DFT results

Formula; System; Functional; Remark; Result
wurtzite polymorph of Al0.75Sc0.25N with P substituting for 4.17 of every 100 anions; stress-free, one quasi-random Al36Sc12P2N46 cell, lowest unconstrained path found for polarization reversal in 48 formula units; DFT-LDA; not checked against measurements; barrier height for polarization switching 78.0 meV per formula unit
wurtzite AlN with Ca on 16.7% of the cation sites and Ti on 16.7% of the cation sites; (0001) film at -2% biaxial strain, one quasi-random Al32Ca8Ti8N48 cell, uniform polarization reversal through the layered hexagonal structure; r2SCAN+rVV10; not checked against measurements; "barrier height for polarization switching 479.7 meV per formula unit; reaction energy of polarization switching, E_final − E_initial, without dopant rearrangement -6.0 meV per formula unit; Psp (half the switching charge along c) 129.1 μC cm⁻²"
HfO2:Sc (Pca2₁, 6.25% cation-site substitution, 1.56% of O sites vacant for charge balance); (111) film at +1% biaxial strain, one quasi-random Hf30Sc2O63 cell, uniform polarization reversal with oxygen crossing the cation planes, through Pbcm; HSE06 on r2SCAN+rVV10 geometries; not checked against measurements; barrier height for polarization switching 197.7 meV per formula unit
wurtzite-structure ZnO with 25% of its cation sites occupied by Ca; (0001) film at +1% biaxial strain, one quasi-random Zn36Ca12O48 cell, lowest unconstrained path found for polarization reversal in 48 formula units; r2SCAN+rVV10; not checked against measurements; barrier height for polarization switching 43.7 meV per formula unit
polar orthorhombic (Pca21) HfO2 with Be on 3.12% of the cation sites and compensating vacancies on 1.56% of the O sites; (001) film at 0% biaxial strain, one quasi-random Hf31BeO63 cell, uniform polarization reversal with oxygen crossing the cation planes, through Pbcm; DFT-LDA; not checked against measurements; "barrier height for polarization switching 162.9 meV per formula unit; reaction energy of polarization switching, E_final − E_initial, without dopant rearrangement 12.3 meV per formula unit; Psp (half the switching charge along c) 70.0 μC cm⁻²"
Ca/W co-substituted Pca2₁ ZrO2 (Ca on 3.12% of cation sites, W on 3.12% of cation sites); stress-free, one quasi-random Zr30CaWO64 cell, uniform polarization reversal with the polar and spacer layers swapping roles; r2SCAN+rVV10; not checked against measurements; "barrier height for polarization switching 33.5 meV per formula unit; reaction energy of polarization switching, E_final − E_initial, without dopant rearrangement -0.1 meV per formula unit; Psp (half the switching charge along c) 52.8 μC cm⁻²"
HfO2:Mg (Pca2₁, 6.25% cation-site substitution, 3.12% of O sites vacant for charge balance); (111) film at 0% biaxial strain, one quasi-random Hf30Mg2O62 cell, uniform polarization reversal through the tetragonal structure; DFT-LDA; "not checked against measurements; the tetragonal structure is distorted"; "barrier height for polarization switching 42.7 meV per formula unit; reaction energy of polarization switching, E_final − E_initial, without dopant rearrangement 3.7 meV per formula unit; Psp (half the switching charge along c) 48.8 μC cm⁻²"
polar Pca2₁ Hf0.5Zr0.5O2 with cation-site Sc and anion-site F fractions of 3.12% and 1.56% respectively; stress-free, one quasi-random Zr16Hf15ScO63F cell, uniform polarization reversal with the polar and spacer layers swapping roles; GGA-PBEsol; "not checked against measurements; another path to the same state is lower"; barrier height for polarization switching 101.2 meV per formula unit
polar orthorhombic (Pca21) ZrO2 with Sr on 6.25% of the cation sites and Ta on 12.5% of the cation sites; stress-free, one quasi-random Zr26Ta4Sr2O64 cell, lowest unconstrained path found for polarization reversal in 32 formula units; HSE06 on r2SCAN+rVV10 geometries; "not checked against measurements; its saddle is one of uniform reversal"; barrier height for polarization switching 21.4 meV per formula unit
wurtzite-structure ZnO with 25% of its cation sites occupied by Cd; (0001) film at +2% biaxial strain, one quasi-random Zn36Cd12O48 cell, uniform polarization reversal through the layered hexagonal structure; DFT-LDA; not checked against measurements; "barrier height for polarization switching 152.2 meV per formula unit; reaction energy of polarization switching, E_final − E_initial, without dopant rearrangement 0.6 meV per formula unit; Psp (half the switching charge along c) 72.5 μC cm⁻²"
wurtzite AlN with hafnium substituted on 6.25% of cation sites and a compensating cation-vacancy concentration of 2.08% of cation sites; (0001) film at +2% biaxial strain, one quasi-random Al44Hf3N48 cell, lowest unconstrained path found for polarization reversal in 48 formula units; GGA-PBEsol; not checked against measurements; barrier height for polarization switching 68.0 meV per formula unit
wurtzite-structure ZnO with 25% of its cation sites occupied by Be; (0001) film at 0% biaxial strain, one quasi-random Zn36Be12O48 cell, uniform polarization reversal through the layered hexagonal structure; GGA-PBEsol; not checked against measurements; "barrier height for polarization switching 231.6 meV per formula unit; reaction energy of polarization switching, E_final − E_initial, without dopant rearrangement -2.7 meV per formula unit; Psp (half the switching charge along c) 92.8 μC cm⁻²"
Hf0.5Zr0.5O2:Sr (Pca2₁, 3.12% cation-site substitution, 1.56% of O sites vacant for charge balance); (001) film at +2% biaxial strain, one quasi-random Zr16Hf15SrO63 cell, lowest unconstrained path found for polarization reversal in 32 formula units; GGA-PBEsol; "not checked against measurements; the path passes a structure below both polar states; its saddle is one of uniform reversal"; barrier height for polarization switching 15.6 meV per formula unit
wurtzite AlN with zirconium substituted on 6.25% of cation sites and a compensating cation-vacancy concentration of 2.08% of cation sites; (0001) film at +2% biaxial strain, one quasi-random Al44Zr3N48 cell, uniform polarization reversal through the layered hexagonal structure; r2SCAN+rVV10; not checked against measurements; "barrier height for polarization switching 201.2 meV per formula unit; reaction energy of polarization switching, E_final − E_initial, without dopant rearrangement 0.1 meV per formula unit; Psp (half the switching charge along c) 115.3 μC cm⁻²"
polar orthorhombic (Pca21) ZrO2 with Ba on 3.12% of the cation sites and Mo on 3.12% of the cation sites; stress-free, one quasi-random Zr30BaMoO64 cell, lowest unconstrained path found for polarization reversal in 32 formula units; r2SCAN+rVV10; not checked against measurements; barrier height for polarization switching 12.7 meV per formula unit
wurtzite AlN with Mg on 16.7% of the cation sites and Si on 16.7% of the cation sites; (0001) film at -2% biaxial strain, one quasi-random Al32Mg8Si8N48 cell, uniform polarization reversal through the layered hexagonal structure; GGA-PBEsol; not checked against measurements; "barrier height for polarization switching 541.0 meV per formula unit; reaction energy of polarization switching, E_final − E_initial, without dopant rearrangement 0.6 meV per formula unit; Psp (half the switching charge along c) 143.3 μC cm⁻²"
wurtzite-structure AlN with 4.17% of its cation sites occupied by Nd; stress-free, one quasi-random Al46Nd2N48 cell, uniform polarization reversal through the layered hexagonal structure; DFT-LDA; not checked against measurements; "barrier height for polarization switching 212.4 meV per formula unit; reaction energy of polarization switching, E_final − E_initial, without dopant rearrangement 0.0 meV per formula unit; Psp (half the switching charge along c) 132.6 μC cm⁻²"
Sc/W co-substituted Pca2₁ ZrO2 (Sc on 12.5% of cation sites, W on 6.25% of cation sites); stress-free, one quasi-random Zr26Sc4W2O64 cell, uniform polarization reversal with the polar and spacer layers swapping roles; HSE06 on r2SCAN+rVV10 geometries; "not checked against measurements; may be too low, as this method's own top may lie elsewhere; another path to the same state is lower"; barrier height for polarization switching 12.4 meV per formula unit
(Sr, Si)-codoped w-AlN with Sr on 4.17% and Si on 4.17% of cation sites; stress-free, one quasi-random Al44Sr2Si2N48 cell, uniform polarization reversal through the layered hexagonal structure; GGA-PBEsol; not checked against measurements; "barrier height for polarization switching 244.6 meV per formula unit; reaction energy of polarization switching, E_final − E_initial, without dopant rearrangement 4.2 meV per formula unit; Psp (half the switching charge along c) 131.9 μC cm⁻²"
(Ca, Hf)-codoped w-AlN with Ca on 8.33% and Hf on 8.33% of cation sites; (0001) film at -2% biaxial strain, one quasi-random Al40Ca4Hf4N48 cell, lowest unconstrained path found for polarization reversal in 48 formula units; r2SCAN+rVV10; not checked against measurements; barrier height for polarization switching 80.6 meV per formula unit
Y/P co-substituted Pca2₁ Hf0.5Zr0.5O2 (Y on 3.12% of cation sites, P on 3.12% of cation sites); stress-free, one quasi-random Hf15Zr15YPO64 cell, lowest unconstrained path found for polarization reversal in 32 formula units; r2SCAN+rVV10; "not checked against measurements; its saddle is one of uniform reversal"; barrier height for polarization switching 25.4 meV per formula unit
wurtzite AlN with Sr on 25% of the cation sites and Sn on 25% of the cation sites; stress-free, one quasi-random Al24Sr12Sn12N48 cell, uniform polarization reversal through the layered hexagonal structure; DFT-LDA; not checked against measurements; "barrier height for polarization switching 239.2 meV per formula unit; reaction energy of polarization switching, E_final − E_initial, without dopant rearrangement -8.1 meV per formula unit"
(Sr, Ge)-codoped w-GaN with Sr on 8.33% and Ge on 8.33% of cation sites; stress-free, one quasi-random Ga40Sr4Ge4N48 cell, uniform polarization reversal through the layered hexagonal structure; r²SCAN; not checked against measurements; "barrier height for polarization switching 462.3 meV per formula unit; reaction energy of polarization switching, E_final − E_initial, without dopant rearrangement 3.2 meV per formula unit; Psp (half the switching charge along c) 129.1 μC cm⁻²"
polar orthorhombic Hf0.5Zr0.5O2 with Sn substituting for 6.25% of the cations; (111) film at 0% biaxial strain, one quasi-random Hf15Zr15Sn2O64 cell, uniform polarization reversal with oxygen crossing the cation planes, through Pbcm; HSE06 on r2SCAN+rVV10 geometries; not checked against measurements; barrier height for polarization switching 182.0 meV per formula unit